Calculated properties

## ZrSiC2 (P3m1, #156), under biaxial strain of +1.2% in the (0001) plane
PBEsol results
volume per atom: 13 A^3/atom

## GeSi5N8 (F-43m)
GW (G0W0 from r2SCAN) results
calculated Eg: 5.1 eV